DFT results

hydroxylated hexagonal La2O3(0001) surface at a coverage of 10.0 OH nm⁻², surface O atom (bonded to H and 2 La; accepting an H bond from O, donating an H bond to Cl; level with the adsorbate-free surface's top heavy atom) beside reacted SiHCl3 (split into Cl2HSi (on O) and Cl (on La)), surface concentration Γ = 0.83 nm⁻²; r²SCAN+rVV10 (remark: one of several forms of this termination; the surface is metastable, as it has a lower form; other products may be lower); bond length d(O-H): 0.97 angstrom; shortest O-La bond distance: 2.44 angstrom; longest O–La bond length: 2.60 angstrom; H···A hydrogen-bond length (accepted from O): 1.51 angstrom; length of the hydrogen bond donated to chlorine, measured between H and the acceptor: 2.51 angstrom
CH3CH2OH(ad) → CH3CHOH(ad) + H(ad) on Cp/Mo(110) (Cp precoverage 2.3 × 10¹⁴ cm⁻²), slab cell with a surface area of 1.75 nm²; rev-vdW-DF2 (remark: this method missed its lab check on clean surfaces' barriers); barrier height from the adsorbed reactant to the transition state: 0.79 eV; reverse barrier referenced to the products adsorbed separately: 1.22 eV
aqueous cleavage of the Si-O bond of Si(OH)2-O in the ring Si(OH)2O(SiH2O)2 (a cluster model of strained SiO2) by HF with HCl, associative route in 1 M pre-associated etchant with 3 extra explicit solvent waters; r²SCAN-D4/SMD//B3LYP-D4 (remark: this method missed its lab check; the change with temperature is unreliable); log10 of the per-bond transition state theory rate in s⁻¹ at 80 °C with 1 M preformed etchant complex: 3.2
bare monoclinic-phase HfO2 (-111) substrate, C atom (in C9H17HfN2; bonded to H, 2 C and Hf; one of 5 alike) of the adsorbed product of the step HfCp(NMe2)3 → Hf(C5H5)(NMe2)2* + NMe2*, surface concentration Γ = 0.76 nm⁻²; HSE06 ΔSCF on r²SCAN+rVV10 geometries (remark: not checked against measurements; the product may have lower forms); C 1s BE shift from gas-phase CpHf(NMe2)3 (reference atom: C bonded to H, 2 C and Hf): 0.02 eV
Re [P6_3/mmc], vacancy-mediated lanthanum diffusion, substituting for Re, as a complex with a vacant Re site; optB86b-vdW on r²SCAN geometries (remark: not checked against measurements; may not be converged with the cell's size); E_b(solute–vacancy), with E_b > 0 for attraction: 1.89 eV
one scandium atom incorporated on the rhodium sublattice of RhAl at 4.3 Å below the Al/Rh-terminated (110) face; RPBE on rescaled rev-vdW-DF2 geometries (remark: the same calculation in rev-vdW-DF2 missed its lab check on pure metals); E_f(Sc_Rh) with respect to solid Sc and Rh: 2.31 eV
tetragonal (P42/nmc) ZrO2 with La on 6.25% of the cation sites and H on 3.12% of the anion sites, stress-free, one quasi-random Zr30La2O62H2 cell; HSE06 on r²SCAN+rVV10 geometries (remark: not checked against measurements); computed band gap (counting any defect levels): 5.2 eV
solution-phase equilibrium [TeO(H3SiO4)(OH)4]⁻ ⇄ [TeO2(H3SiO4)(OH)3]²⁻ + H⁺ (solvent: water), ligand, in any protonation state: silicate; ωB97M-V/C-PCM//B3LYP-D4 with no outer waters and a literature proton hydration energy (remark: the same calculation in ωB97M-V/SMD missed its lab check); pKa (25 °C): 16.7
a-GaZnO (Ga:Zn = 2:1), O atom (bonded to 3 Ga; 2.97 Å from the defect) at an O vacancy (charge +2; the missing O was bonded to 2 Ga and 1 Zn; nearest metals Ga at 1.8 Å, Zn at 2.3 Å, Ga at 2.4 Å, Ga at 3.1 Å and Ga at 3.1 Å); r2SCAN (remark: such values missed their lab check; a learned potential made the glass); ¹⁷O quadrupolar coupling constant C_Q: 5.63 MHz; asymmetry η_Q of the quadrupole coupling tensor: 0.08
uncovered (0001) face of cobalt, C atom (bonded to 3 H and Ga, and to Co of the surface) of intact adsorbed GaMe3, surface concentration Γ = 1.19 nm⁻²; r²SCAN on r²SCAN+rVV10 geometries (remark: at best metastable, as a reacted form is lower); Bader charge on C in the ground state: -0.49 e; final-state Bader charge of C, including the core-hole charge: -1.24 e; adsorbate's uptake of Bader electrons in response to core ionisation (overstates the charge transfer): 0.55
single Ti atom adsorbed at the B step edge (triangular microfacet) of Ir(111); transition-state theory on r²SCAN+rVV10 (remark: this method missed its lab check on barriers; the program warned about an electronic state); hopping rate per path for step descent at 25 °C: 7.8 s⁻¹; hopping rate per path for step descent at 100 °C: 1700 s⁻¹; hopping rate per path for step descent at 250 °C: 770000 s⁻¹; hopping rate per path for step descent at 400 °C: 2.3e+07 s⁻¹
Al3Pt2 [P-3m1], O at a vacancy of Pt near Pt on Al's site, replacing one 1a Al atom; PBEsol (remark: not checked against measurements); ΔE_f relative to interstitial O adjacent to a vacancy of Al at the Wyckoff 1a site: -0.58 eV